Simulation summary

2×1 reconstruction of Si(100) with one NH<sub>2</sub> and one H coadsorbed on each dimer and NH<sub>2</sub> at the same end of every dimer in a row, reaction N-H* + HfCl4 → N-HfCl3* + HCl at a full inhibitor layer of butanethiol (bound by BuSH + NH2* → C4H9S* + NH3; 3.4 per nm²), less one molecule per cell,, 1.18 nm² slab cell, gas phase at 10 Pa by transition-state theory on ωB97M-V//r2SCAN+rVV10 (remark: not checked against measurements; from a constrained structure, not a true saddle; with estimated vibrations) -> Arrhenius activation energy of the reaction from the adsorbed state (250 °C) 1.63 eV, log10 of the rate constant of the reaction from the adsorbed state in s⁻¹ (250 °C) -1.4, log10 of the reverse rate constant in s⁻¹ (250 °C) 10.5, log10 of the reaction probability per collision (250 °C) -4.5